Computed values

Crystal & Space group & experiment & Method & Calculated band gap [eV] \\
\hline
RaCO$_3$ (radium carbonate) & Pbcm & - & HSE06 & 6.00 \\
GaF$_3$ (gallium fluoride) & Cmcm & GaF3 (R-3c): band gap = 9.8 eV & HSE06 & 7.73 \\
Li$_4$Ca$_4$Si$_2$S$_5$ & P$\bar{3}$m1 & - & HSE06 & 1.45 \\
SrGd$_2$HfO$_6$ (strontium gadolinium hafnium oxide) & Cmc2$_1$ & - & HSE06 & 4.78 \\
NaLi$_4$CuAs$_2$ (sodium lithium copper arsenide) & R3m & - & HSE06 & 1.49 \\
Y$_3$Ge$_5$Br & I$\bar{4}$m2 & - & r²SCAN+rVV10 & 0.00 \\
ordered Na$_{0.5}$Li$_{0.5}$Zr$_2$N$_3$ & P3$_1$12 & - & r²SCAN & 1.03 \\
MoO$_3$ (molybdenum trioxide) & Pbcn & MoO3 (Pnma): band gap = 2.9 eV & HSEsol & 2.64 \\
SrTh$_5$Sb$_3$ (strontium thorium antimonide) & Pm & - & r²SCAN+rVV10 & 0.00 \\
Sr$_{23}$SiO$_{24}$ & Amm2 & - & r²SCAN & 2.03 \\
CsTh$_2$I$_5$ (cesium thorium iodide) & P$\bar{1}$ & - & HSE06 & 0.65 \\
Pb$_{12}$HgZr$_{11}$O$_{36}$ (lead mercury zirconium oxide) & P1 & - & G0W0 with spin-orbit coupling & 1.85 \\